SrPbPt2F12 [R-3m] / r2SCAN-L (remark: doubtful: it includes the strain energy of another functional's geometry) / energy of mixing from PbPtF6 and SrPtF6 in the R-3m structure: -0.153 meV/atom